DFT results

formula & symmetry & method & theoretical band gap E$_g$ [eV] \\
\hline
Ga$_3$Al$_4$N$_7$ & R3m, rhombohedral & HISS+SOC & 4.78 \\
Ir$_3$Co$_2$ & I4/mmm, tetragonal & PBEsol+DMFT & 0.00 \\